First-principles data

monoclinic HfTi4MoN6 in C2/m, #12 by hybrid DFT (HSE06) -> N(E) within ~0.4 eV of E_F 0.292 states/eV per atom
Ba2V5O9 in P4/mmm by vdW-DF2 -> N(E) within ~0.4 eV of E_F 0.402 states/eV per atom
Ta3Sn in Pm-3n by r²SCAN+SOC -> N(E) within ~0.4 eV of E_F 0.956 states/eV per atom
monoclinic TiMoS2Se2 in Pm, #6, neutral titanium-on-molybdenum antisite defect (next to 5 S and 1 Se), 24-site supercell by DFT (r2SCAN) (remark: doubtful: the average over energy may be far from the value at the Fermi level itself, and can even change the other way) -> N(E) within ~0.4 eV of E_F 0.345 states/eV per atom